Task: estimate the DFT-HSE06 result for a nanosheet of Sn<sub>5</sub>CdO<sub>6</sub>.
Answer: calculated E<sub>gap</sub> 2.29 eV

Task: estimate the DFT-r2SCAN result for Gd2Mn2O7 (C2/m) (-3.6% uniaxial strain along [100], other dimensions held).
Answer: D(E) averaged from about 0.4 eV below to about 0.4 eV above E<sub>F</sub> 0.219 states/eV per atom, near-E<sub>F</sub> spin polarization 100 %, largest local spin magnetic moment μ<sub>spin</sub> 6.778 μ_B, strain energy per atom 14.74 meV/atom and uniaxial normal stress (compression negative) -8.645 GPa

Task: estimate the TASK result for NiLuLiSi (F-43m).
Answer: harmonic average of the effective mass of holes over crystal directions 0.286 mₑ

Q: What does r2SCAN+rVV10 give for Ga4AlBN6 (R3)?
A: The cell volume per atom is 10.1 Å^3/atom.

Q: What does LAK give for Ti<sub>7</sub>Ag (Fm-3m) (remark: doubtful: it includes the strain energy of another functional's geometry)?
A: The formation energy from the elements is 0.20 eV per atom.

Q: What does HISS give for CuAgRh<sub>4</sub> (Amm2)?
A: The calculated E<sub>gap</sub> is 0.00 eV.

Task: estimate the MACE-MPA-0 (machine-learned potential) result for PtLaAs (I4<sub>1</sub>md) (remark: without LO-TO splitting).
Answer: highest phonon wavenumber at q = 0 (without LO–TO splitting) 197 cm^-1

Task: estimate the r2SCAN+D3(BJ) result for InBi<sub>3</sub>S<sub>6</sub> (R-3m) (R-3m order with 0% unlike pairs).
Answer: density 6.180 g/cm3, mean NN distance 2.724 Å, lattice parameter a 3.952 Å and cell parameter along the c axis 111.3 Å

Q: What does PET-OMat-S (machine-learned potential) give for Ga<sub>2</sub>BaTe<sub>4</sub> (Cccm)?
A: The cell volume per atom is 36.9 Å^3/atom.

Task: estimate the LAK result for ZrHf<sub>2</sub>N<sub>2</sub> (R3m) (at 5 GPa).
Answer: D(E) averaged from about 0.2 eV below to about 0.2 eV above E<sub>F</sub> 0.264 states/eV per atom

Q: What does HSE06+D3(BJ) give for C<sub>16</sub>H<sub>22</sub>Br<sub>6</sub>F<sub>2</sub>Sb<sub>2</sub>Sn (P-1) (remark: without LO-TO splitting)?
A: The highest phonon wavenumber at q = 0 (without LO–TO splitting) is 3242 cm^-1.

Q: What does HSE06+D3(BJ) give for C4H6I2N2Zn (Cmcm) (remark: without LO-TO splitting)?
A: The highest phonon wavenumber at q = 0 (without LO–TO splitting) is 3178 cm^-1.

Q: What does DFT (LDA) give for ordered ZnSi<sub>0.25</sub>Ge<sub>0.75</sub>As<sub>2</sub> (C2)?
A: The D(E) averaged from about 0.4 eV below to about 0.4 eV above E<sub>F</sub> is 0.122 states/eV per atom.

Task: estimate the optB86b-vdW result for NiPt<sub>7</sub> (Fm-3m) (-3% uniaxial strain along [111]).
Answer: calculated E<sub>gap</sub> 0.00 eV

Task: estimate the DFT-PBEsol result for Zn2GeSiAs4 (P1).
Answer: formation energy from the elements -0.10 eV per atom

Q: What does TM give for CeFe2Al3 (P6/mmm) (remark: doubtful)?
A: The D(E) averaged from about 0.4 eV below to about 0.4 eV above E<sub>F</sub> is 1.345 states/eV per atom and the largest local spin magnetic moment μ<sub>spin</sub> is 1.935 μ_B.